Simulation summary

We ran PBEsol on a neutral K vacancy (VK) in cubic NiSrK2N6O12 (Fm-3) (supercell of 44 atoms) and found that its net magnetic moment of the simulation cell (spin only) is 2.999 Bohr magnetons and its max. atomic spin moment ms is 0.977 Bohr magnetons.

We ran HSE06 on a neutral Mg vacancy (VMg) (site 2 of 3) in monoclinic magnesium cadmium zinc selenide Mg3CdZn2Se6 (Cm) (supercell of 36 atoms) (remark: doubtful) and found that its net magnetic moment of the simulation cell (spin only) is 2 Bohr magnetons.

We ran r2SCAN on an O-on-N substitution (ON) (site 5 of 6) in triclinic barium tungsten nitride BaWN3 (P1) (substituted fraction x = 1/18) and found that its net magnetic moment of the simulation cell (spin only) is 1 Bohr magnetons and its max. atomic spin moment ms is 0.241 Bohr magnetons.

We ran r2SCAN on a Pt-on-Ag substitution (PtAg) (site 4 of 4) in monoclinic HgAg4Ge2S7 (Cc) (substituted fraction x = 1/8) and found that its net magnetic moment of the simulation cell (spin only) is 1 Bohr magnetons and its max. atomic spin moment ms is 0.443 Bohr magnetons.

When a neutral N self-interstitial (N_i) in monoclinic ordered In0.375Ga0.625N (Pm) (supercell of 32 atoms) is calculated with PBEsol, the net magnetic moment of the simulation cell (spin only) is 0.997 Bohr magnetons and the max. atomic spin moment ms is 0.235 Bohr magnetons.

We ran PBEsol on a neutral O vacancy (VO) (site 3 of 3) in a sheet of MnTeMoO6 (supercell of 36 atoms) and found that its net magnetic moment of the simulation cell (spin only) is 20 Bohr magnetons and its max. atomic spin moment ms is 4.188 Bohr magnetons.

We ran LDA+U+SOC on Gd substituting for La in LaCO (C2/m) (1 in 8) and found that its net magnetic moment of the simulation cell (spin only) is 6.948 Bohr magnetons, its max. atomic spin moment ms is 6.818 Bohr magnetons and its largest absolute orbital contribution to an atom's magnetic moment is 0.013 Bohr magnetons.

We ran r²SCAN+D4 on an As-on-Se substitution (AsSe) (site 3 of 4) in monoclinic Zn2MgSSe2 (Cm) (substituted fraction x = 1/8) (remark: doubtful: the moment doesn't fit the electron count, so bands are partly filled on this k-mesh) and found that its net magnetic moment of the simulation cell (spin only) is 0.777 Bohr magnetons and its max. atomic spin moment ms is 0.231 Bohr magnetons.